Computed values

rev-vdW-DF2 gives an ordered monolayer of the carboxylic acid C9H18O2 (R-COOH → RCOO* + H*, R = octyl, H* on a surface anion) on pristine α-Al2O3(0001) (coverage 2.56 molecules nm⁻², 1 per surface cell) (remark: this kind of calculation missed its lab check; such tilts were far too large) a tail tilt angle θ from the surface normal of 63 degrees.